At the r2SCAN+rVV10 level, a C atom (in C8H19HfN2; bonded to 3 H and C; one of 4 alike) of the adsorbed product of the step O-Hf(NEt2)3* → O-Hf(NEt2)(NEtCHMe)* + HNEt2 (earlier: Hf(NEt2)4 binds at O-H and loses NEt2 as HNEt2) on α-cristobalite SiO2(101) with 4.9 single silanols per nm² (coverage 0.61 per nm²) (remark: the product may have lower forms) shows a d(C–H) of 1.09 angstrom, a r(C-C) of 1.52 angstrom and a height along the surface normal, measured from the adsorbate-free slab's topmost heavy atom of 3.2 angstrom.